When CdSiAsP in I212121 is calculated with r²SCAN, the r2SCAN electronic dielectric constant is 10.42.

We ran r²SCAN on CaGeO3 wollastonite in P-1 and found that its r2SCAN electronic dielectric constant is 2.95.